NiSi [Pnma, #62], C interstitial migration, along the [100] axis of most rapid transport, exposed to CH$_4$ and H$_2$ at 1 bar each, treated as a dilute solid solution with no compound precipitation
functional: r²SCAN+rVV10 + harmonic transition-state theory on rescaled r²SCAN geometries and vibrations
remark: not checked against measurements; one hop wasn't confirmed by a DFT saddle, so a barrier may be higher; reaching this path from the most stable site may cost more
base-10 logarithm of the permeability in atoms per meter per second at 100 °C: -39.7
base-10 logarithm of the permeability in atoms per meter per second at 400 °C: -9.6
base-10 logarithm of the permeability in atoms per meter per second at 800 °C: 4.6

CMo$_2$ [Pbcn, #60], Cl interstitial migration, along [001], where transport is fastest, 1 bar Cl$_2$ atmosphere, treated as an ideal dilute solution without compound formation
functional: RPBE + harmonic transition-state theory on rescaled r²SCAN geometries and vibrations
remark: not checked against measurements; the lowest interstitial has a host atom off its site, which may take a high barrier to reach; in the undisturbed crystal it would dissolve less, bind to vacancies more strongly and perhaps move faster; the small cell strains the saddle, raising its energy; one saddle of the network is mostly a move of host atoms, with an assumed prefactor; reaching this path from the most stable site may cost more
base-10 logarithm of the permeability in atoms per meter per second at 100 °C: -64.1
base-10 logarithm of the permeability in atoms per meter per second at 400 °C: -28.0
base-10 logarithm of the permeability in atoms per meter per second at 800 °C: -11.3

Si$_3$Ti$_5$ [P6$_3$/mcm, #193], H interstitial migration, over-barrier hopping only, along [001], where transport is fastest, 1 bar H$_2$ atmosphere, treated as an ideal dilute solution without compound formation
functional: PBEsol + harmonic transition-state theory on rescaled r²SCAN geometries and vibrations
remark: not checked against measurements; beyond the dilute limit, so only a formal value
base-10 logarithm of the permeability in atoms per meter per second at 100 °C: 23.0
base-10 logarithm of the permeability in atoms per meter per second at 400 °C: 21.0
base-10 logarithm of the permeability in atoms per meter per second at 800 °C: 20.0

Nb4N3 [I4/mmm], F migration by the interstitial mechanism, at rest F takes a site of N and pushes that atom out, in the fastest direction, nearly isotropic, under 1 bar each of HF and H2, as if the solution stayed dilute and no compound formed
functional: RPBE + harmonic transition-state theory on rescaled r²SCAN geometries and vibrations
remark: not checked against measurements; the lowest interstitial has a host atom off its site, which may take a high barrier to reach
base-10 logarithm of the permeability in atoms per meter per second at 100 °C: -48.6
base-10 logarithm of the permeability in atoms per meter per second at 400 °C: -18.9
base-10 logarithm of the permeability in atoms per meter per second at 800 °C: -5.0

AlCV$_2$ [P6$_3$/mmc, #194], O interstitial migration, highest-D direction, (001) in-plane, exposed to H$_2$O and H$_2$ each at 1 bar, Henrian behavior and no compound precipitation assumed
functional: PBEsol + harmonic transition-state theory on rescaled r²SCAN geometries and vibrations
remark: not checked against measurements; one saddle of the network is mostly a move of host atoms, with an assumed prefactor; beyond the dilute limit, so only a formal value
base-10 logarithm of the permeability in atoms per meter per second at 100 °C: 3.4
base-10 logarithm of the permeability in atoms per meter per second at 400 °C: 10.8
base-10 logarithm of the permeability in atoms per meter per second at 800 °C: 14.5

Al$_2$Pt [Fm$\bar{3}$m, #225], B interstitial migration, ground state B on a Pt site with the Pt atom pushed out, 1 bar each of B$_2$H$_6$ and H$_2$, dilute limit, no compound formation
functional: PBEsol + harmonic transition-state theory on rescaled r²SCAN geometries and vibrations
remark: not checked against measurements; the lowest interstitial has a host atom off its site, which may take a high barrier to reach; in the undisturbed crystal it would dissolve less, bind to vacancies much more strongly and perhaps move faster; reaching this path from the most stable site may cost more
base-10 logarithm of the permeability in atoms per meter per second at 100 °C: -8.1
base-10 logarithm of the permeability in atoms per meter per second at 400 °C: 8.1

N$_6$Ta$_5$ [P6$_3$/mcm, #193], C interstitial migration, resting configuration: C substituting for N, displaced N atom pushed off its site, maximum-diffusivity direction within the (001) plane, P_CH$_4$ = P_H$_2$ = 1 bar, dilute solution assumed, no compound formed
functional: RPBE + harmonic transition-state theory on rescaled r²SCAN geometries and vibrations
remark: not checked against measurements; the real crystal is probably full of vacancies, unlike this ideal one
base-10 logarithm of the permeability in atoms per meter per second at 100 °C: -75.9
base-10 logarithm of the permeability in atoms per meter per second at 400 °C: -29.4
base-10 logarithm of the permeability in atoms per meter per second at 800 °C: -7.6

NZr [Fm$\bar{3}$m, #225], Ar interstitial migration, lowest-energy state has Ar occupying a N site with that N displaced, Ar partial pressure 1 bar, assuming dilute solution and no compound
functional: RPBE + harmonic transition-state theory on rescaled r²SCAN geometries and vibrations
remark: not checked against measurements; the small cell strains the interstitial, raising its energy; the small cell strains the saddle, raising its energy; one saddle of the network is mostly a move of host atoms, with an assumed prefactor
base-10 logarithm of the permeability in atoms per meter per second at 100 °C: -175.7
base-10 logarithm of the permeability in atoms per meter per second at 400 °C: -90.6
base-10 logarithm of the permeability in atoms per meter per second at 800 °C: -51.1